DFT results

According to HSE06-D3//r2SCAN+rVV10, Si2Cl6 adsorbed on monolayer WSe2 (freestanding) (molecular adsorption, coverage 0.66 nm⁻²) (remark: not checked against measurements) has an adsorption energy (negative if bound) of -0.88 eV.